DFT results

gas-phase PF$_{3}$⁺ formation via e⁻ + IrH(PF$_{3}$) → IrH + PF$_{3}$⁺ + 2e⁻ was studied in B2GP-PLYP-D3(BJ)//ωB97X-D3(BJ) (remark: not checked against measurements; includes a large, rough spin-orbit shift), where its thermochemical threshold energy at 0 K equals 13.80 eV.
Within ωB97M-V//ωB97X-D3(BJ), the dissociative (e,2e) reaction of gas-phase AsF$_{2}$Cl leading to neutral AsFCl and the F⁺ ion (remark: not checked against measurements) is found to have a thermochemical threshold energy at 0 K of 22.16 eV.
the gas-phase dissociative ionization e⁻ + PH(OMe) → P(OMe)⁺ + H + 2 e⁻ was studied in ωB97M-V//ωB97X-D3(BJ) (remark: not checked against measurements), where its thermochemical threshold energy at 0 K equals 10.95 eV.
electron-impact ion-pair formation from gas-phase CuCl(OH$_{2}$) giving Cu(OH$_{2}$)⁺ and Cl⁻ was studied in CCSD(T)//ωB97X-D3(BJ) (remark: not checked against measurements), where its thermochemical threshold energy at 0 K equals 7.44 eV.
Within CCSD(T)//ωB97X-D3(BJ), the gas-phase dissociative ionization e⁻ + W(OH)3 → W(OH)2⁺ + OH + 2 e⁻ (remark: not checked against measurements; a ground state's spin is unsure) is found to have a thermochemical threshold energy at 0 K of 11.19 eV.
the gas-phase ion-pair formation e⁻ + CFClBr → CFBr⁺ + Cl⁻ + e⁻ was studied in PBE0-D3(BJ)//ωB97X-D3(BJ) (remark: not checked against measurements), where its thermochemical threshold energy at 0 K equals 8.96 eV.
electron-impact ion-pair formation from gas-phase HfBr$_{2}$ giving HfBr⁺ and Br⁻ was studied in r2SCAN-D4//ωB97X-D3(BJ) (remark: not checked against measurements), where its thermochemical threshold energy at 0 K equals 8.20 eV.
the gas-phase dissociative electron attachment e⁻ + SiEtF3 → SiEtF2 + F⁻ was studied in B2GP-PLYP-D3(BJ)//ωB97X-D3(BJ) (remark: not checked against measurements), where its thermochemical threshold energy at 0 K equals 3.62 eV.
the gas-phase dissociative electron attachment e⁻ + guan → CH3CHNC(N(CH3)2)NCH(CH3)2⁻ + CH3 (parent molecule: the neutral radical of the N,N'-diisopropyl-2-dimethylamidoguanidinato ligand) was studied in ωB97M-V//ωB97X-D3(BJ) (remark: not checked against measurements), where its thermochemical threshold energy at 0 K equals 1.02 eV.
Within B2GP-PLYP-D3(BJ)//ωB97X-D3(BJ), the gas-phase dissociative ionization e⁻ + GaH3(OH2) → GaH3 + H2O⁺ + 2 e⁻ (remark: not checked against measurements) is found to have a thermochemical threshold energy at 0 K of 12.94 eV.
Within ωB97M-V//ωB97X-D3(BJ), electron-impact ion-pair formation from gas-phase ReH$_{2}$ giving ReH⁺ and H⁻ (remark: not checked against measurements; a ground state's spin is unsure) is found to have a thermochemical threshold energy at 0 K of 9.33 eV.
the dissociative (e,2e) reaction of gas-phase WCl$_{2}$Br$_{2}$ leading to neutral WCl$_{2}$Br and the Br⁺ ion was studied in PBE0-D3(BJ)//ωB97X-D3(BJ) (remark: not checked against measurements), where its thermochemical threshold energy at 0 K equals 15.02 eV.